With rev-vdW-DF2, we obtain for CO2 adsorbed on Ru(10-15) with a precoverage of 8.9 CO nm⁻² (cell cross-section 1.35 nm^2) (remark: the layer rearranges into a higher form than its reference, and a lower one may exist; the search may have missed a lower arrangement of the layer) a shortest O–Ru bond length between adsorbate and surface of 2.11 angstrom, a shortest C–Ru bond length between adsorbate and surface of 2.10 angstrom and a longest O–C bond in the adsorbed species of 1.33 angstrom.